First-principles data

When perovskite SrHfO$_{3}$ with 1 Mg and 2 Nb both substituting for Hf per 8 formula units (lowest arrangement found, stress-free, space group P-1, pseudocubic axes a ≤ b ≤ c) is calculated with PBEsol (remark: the same calculation in PBEsol on the r2SCAN+rVV10 structure missed its lab check), the optical permittivity along a is 4.61, the optical permittivity along b is 4.57 and the optical permittivity along c is 4.59.
When the reaction N-[C4H8O]* + Hf(MeCp)2Me(OMe) → N-Hf(MeCp)2(OMe)* + [C4H8O]Me* (Hf(MeCp)2Me(OMe) = methoxo(methyl)bis(methylcyclopentadienyl)hafnium) at a full inhibitor layer of butanal (bound by butanal → C4H8O*; 0.9 per nm²) on amorphous Si3N4 with 4.3 NH2 and 4.3 NH per nm² (1.16 nm² cell, gas at 10 Pa) is calculated with transition-state theory on HSE06-D3(BJ)//r2SCAN+rVV10 (remark: not checked against measurements; a structure isn't fully relaxed; from a constrained structure, not a true saddle; its edge-sharing tetrahedra may be unusually reactive; one patch of a glass that a learned potential made; the final products' energy is unknown; the slab has a lower form; with estimated vibrations), the log10 of the net rate per site in s⁻¹, ignoring competing reactions (150 °C) is -45.9, the log10 of the net rate per site in s⁻¹, ignoring competing reactions (250 °C) is -38.0 and the log10 of the net rate per site in s⁻¹, ignoring competing reactions (350 °C) is -32.6.
When an Al atom (bonded to 3 C, and to 2 Ni and Al of the surface) of intact adsorbed AlMe3 on pristine NiAl(110) (coverage 1.08 per nm²) is calculated with PBEsol ΔSCF on r2SCAN+rVV10 geometries (remark: not checked against measurements), the core-level Al 2p3/2 binding-energy shift (relative to Al bonded to 3 C in gaseous AlMe3, after adding the adsorbate-free surface's work function) is -2.14 eV.
When Si–O bond cleavage in Si(OSiH$_{3}$)(OH)F-OSiH$_{3}$ (a cluster model of SiO$_{2}$) by OH⁻ in aqueous solution (3 further explicit waters, etchant at 1 mol/L, associative path) is calculated with ωB97M-V/SMD//B3LYP-D4 (remark: this method missed its lab check), the Gibbs energy barrier at 25 °C (largest rise from the reactants or any minimum reached first) is 59.3 kJ/mol, the log10 of the Eyring rate per bond in s⁻¹ (25 °C, 1 mol/L of etchant) is 2.4 and the log10 of the second-order Eyring rate constant per bond in L mol⁻¹ s⁻¹ (25 °C, dilute limit) is 7.4.
We ran ωB97M-V/SMD//B3LYP-D4 with no outer waters on [Si(C$_{2}$O$_{4}$)(OH)$_{3}$]⁻ in aqueous solution (trigonal bipyramidal, singlet, ligand bound by 2 carboxyl O; ligand, in any protonation state: oxalate) and found that its lowest Wiberg bond order from Si to the ligand's carboxyl O is 0.40, its highest Wiberg bond order from Si to the ligand's carboxyl O is 0.53, its lowest Wiberg bond order from Si to hydroxide is 0.64 and its highest Wiberg bond order from Si to hydroxide is 0.72.
When Mo(CO)6 adsorbed on Si(100)-(2×1), with one Cl on each dimer atom (coverage 0.85 per nm², intact) is calculated with r2SCAN+rVV10, the shortest nonbonded distance from adsorbate O to surface Cl is 3.31 Å.
When the band of the Si-C stretch of CH2 bonded to C and Si (mixed with the skeletal bend at Si bonded to C, two Cl and O; one mode per cell) at the reacting site after the step O-H* + Si(nPr)Cl3 → O-Si(nPr)Cl2* + HCl on amorphous SiO$_{2}$ slab bearing 4.1 OH per square nanometer of surface (1.5 nm² cell) is calculated with rev-vdW-DF2 (remark: one small patch, and a learned potential made the glass; the product may have lower forms), the mean length of the stretching bonds is 1.851 Å.
When a surface O atom (bonded to 2 Al, and to Ir of the adsorbate; accepting an H bond from O; 0.1 Å below the adsorbate-free surface's top heavy atom) beside the adsorbed product of the step O-H* + Ir(acac)3 → O-Ir(acac)2* + Hacac on hydroxylated α-Al$_{2}$O$_{3}$(0001) termination with 15.3 μ-OH/nm² (coverage 0.73 per nm²) is calculated with PBEsol ΔSCF on r2SCAN+rVV10 geometries (remark: its lab check passed, but had no case like this; the product may have lower forms), the core-level O 1s binding energy (from the vacuum level of the adsorbate-free surface, calibrated to one measured line) is 533.66 eV and the core-level O 1s binding-energy shift (relative to the substrate's own line) is -0.68 eV.
We ran r2SCAN with HSE06 band edges + a polaron self-interaction correction on Zn on the B site in monoclinic Al7BN8 in Cm (an ordered alloy, in the growth that favours it most, with chemical potentials relative to the elements of 0 eV for Zn and -1.72 eV for B) (remark: the host itself is unstable; the chemical potentials are unsure; not converged with the cell's size; not checked against measurements) and found that its formation energy with Fermi level at valence band top (charge 0) is -0.01 eV.
When the gas-phase ligand exchange NiCp2 + AlCl3 → NiCpCl + AlCpCl2 is calculated with ωB97X-D3(BJ), the Ni-C distance (reacting bond in the first reactant) is 2.19 Å, the Ni-C Mayer bond order (reacting bond in the first reactant) is 1.87, the Hirshfeld charge on the Ni in the first reactant is 0.23 e, the Al-Cl distance (reacting bond in the second reactant) is 2.07 Å, the Al-Cl Mayer bond order (reacting bond in the second reactant) is 1.27 and the Hirshfeld charge on the Al in the second reactant is 0.54 e.
We ran PBEsol ΔSCF on r2SCAN+rVV10 geometries on a Cl atom (bonded to 3 Mo of the surface) of the adsorbed product of the step TiCl4 → TiCl3* + Cl* on O-covered Mo(110) (0.50 ML, threefold sites, 2×1) (coverage 0.89 per nm²) (remark: not checked against measurements; the product may have lower forms) and found that its core-level Cl 2p3/2 binding-energy shift (relative to Cl bonded to Ti in gaseous TiCl4, after adding the adsorbate-free surface's work function) is -1.92 eV.
We ran HSE06 on r2SCAN geometries on an O atom (bonded to 2 In, 1 Ga and 1 Zn at 1.87 to 2.44 Å) in amorphous phase of In-Ga-Zn-O with 1:1:2 cation stoichiometry (defect-free, quenched sample 5) (remark: such values missed their lab check; a learned potential made the glass) and found that its quadrupole coupling C_Q of ¹⁷O is 4.93 MHz.
When the reaction CH3CCHC(CH3)O* → CH3CCHCCH3* + O* on Al/Sc-terminated Al3Sc(111) is calculated with r2SCAN+rVV10//rev-vdW-DF2 (remark: the same calculation in rev-vdW-DF2 missed its lab check), the activation barrier from the adsorbed reactant is 0.58 eV.
We ran r2SCAN+rVV10 on rescaled rev-vdW-DF2 geometries on a single Ru-for-Mo substitution 1.2 Å deep in the Si-terminated (10$\bar{1}$1) slab of hexagonal MoSi$_{2}$ (remark: the same calculation in rev-vdW-DF2 missed its lab check on pure metals) and found that its substitution energy (Ru taken from solid Ru, Mo returned to solid Mo) is -0.42 eV and its segregation energy (from the like site 4.6 Å deep, negative if this site is favored) is -0.56 eV.
When the reaction CO* → C* + O* on Al-terminated Al$_{3}$Ti(110) is calculated with harmonic transition-state theory on optB88-vdW//rev-vdW-DF2 (remark: the same calculation in rev-vdW-DF2 missed its lab check on barriers), the log10 of the forward rate constant in s⁻¹ (200 °C) is 6.1, the log10 of the forward rate constant in s⁻¹ (300 °C) is 7.1, the log10 of the forward rate constant in s⁻¹ (400 °C) is 7.8, the log10 of the backward rate constant in s⁻¹ (300 °C, per site at unit coverages) is -4.1 and the log10 of the reaction probability per collision from the gas (300 °C) is 0.0.
When the etch step (*Ge)3GeCl + NH3(g) → (*Ge)3Ge(NH2) + HCl(g) (NH3 replacing Cl) on chlorine-terminated germanium (111) with one Ge-Cl bond per top-layer atom (1.25 nm² cell) is calculated with r2SCAN+rVV10, the zero-point correction to the adsorption energy before reaction is 0.03 eV.
We ran r2SCAN+rVV10 on wurtzite-structure AlN with 29.2% of its cation sites occupied by Sc (stress-free, one quasi-random Al34Sc14N48 cell) (remark: this method missed its lab check) and found that its electromechanical coupling kt² is 17.4 %.
We ran HSE06 on an O vacancy near the interface of SiO2 on relaxed Si0.25Ge0.75(001) (0.1 Å into the Si0.25Ge0.75 from interface 1, total charge 0, reaction: Si-Si + H2O → Si-OH + H-Si) (remark: one path at one site in one model; not checked against measurements) and found that its energy of the initial state relative to the neutral site alone and H2O in the gas is 0.13 eV, its energy of the transition state relative to the neutral site alone and H2O in the gas is 2.33 eV and its energy of the final state relative to the neutral site alone and H2O in the gas is 0.43 eV.
We ran transition-state theory on r2SCAN+rVV10 on the reaction RuCp2 → C10H9Ru* + H* (by C-H scission; RuCp2 = bis(cyclopentadienyl)ruthenium) at a full inhibitor layer of acetylacetone (enol) (bound by Hacac → C5H7O2* + ½ H2; 2.5 per nm²), less one molecule per cell, on clean Ru(0001) (1.57 nm² cell, gas at 10 Pa) (remark: not checked against measurements; with estimated vibrations) and found that its Arrhenius activation energy of the reaction from the adsorbed state (250 °C) is 0.15 eV, its log10 of the prefactor of the reaction from the adsorbed state in s⁻¹ (250 °C) is 12.1, its log10 of the rate constant of the reaction from the adsorbed state in s⁻¹ (250 °C) is 10.7, its log10 of the reverse rate constant in s⁻¹ (250 °C) is 9.7 and its log10 of the reaction probability per collision (250 °C) is 0.0.
We ran r2SCAN-D4//ωB97X-D3(BJ) on F atom loss from gaseous SiF$_{3}$(OSiH$_{3}$) to form SiF$_{2}$(OSiH$_{3}$) (remark: not checked against measurements) and found that its bond dissociation energy at 0 K is 6.87 eV.
When the gas-phase dissociative electron attachment e⁻ + Ga(OH) → Ga + OH⁻ is calculated with CCSD(T)//ωB97X-D3(BJ) (remark: not checked against measurements), the thermochemical threshold energy at 0 K is 2.93 eV.
When the gas-phase reaction SnMe3(OtBu) → SnMe2(OtBu) + Me is calculated with a collision-limit estimate on ωB97M-V//PBE0-D3(BJ) (remark: not checked against measurements), the log10 of an upper bound on the high-pressure rate constant in s⁻¹ (200 °C) is -13.5, the log10 of an upper bound on the high-pressure rate constant in s⁻¹ (300 °C) is -7.9 and the log10 of an upper bound on the high-pressure rate constant in s⁻¹ (400 °C) is -4.0.
When gaseous Zr(NCO)4⁻ (doublet, anion of: tetrakis(isocyanato)zirconium) is calculated with ωB97X-D3(BJ), the Zr-N distance (center to ligand) is 2.122 Å, the smallest N-Zr-N angle is 100 degrees and the largest N-Zr-N angle is 131 degrees.
We ran scalar-relativistic r2SCAN on a neutral Zn atom interacting with a neutral Ag atom in vacuum (lowest electronic state found, classical scattering by the repulsive part of the potential, by centre-of-mass energy) (remark: not checked against measurements) and found that its momentum-transfer cross section (at 100 eV) is 4.36 Å², its momentum-transfer cross section (at 300 eV) is 2.75 Å², its momentum-transfer cross section (at 1000 eV) is 1.48 Å² and its momentum-transfer cross section (at 3000 eV) is 0.800 Å².